First-principles data

BiSbTe3 [P2/m], tantalum-on-antimony substitution (TaSb), ordered phase of the alloy
functional: DD-RSH-CAM
nearest-neighbour Ta–Te distance, charge state +2: 2.77 Å
Ta off-site displacement, q = +2: 0.13 Å
nearest-neighbour Ta–Te distance, charge state +1: 2.80 Å
Ta off-site displacement, q = +1: 0.14 Å
nearest-neighbour Ta–Te distance, charge state 0: 2.81 Å
Ta off-site displacement, q = 0: 0.12 Å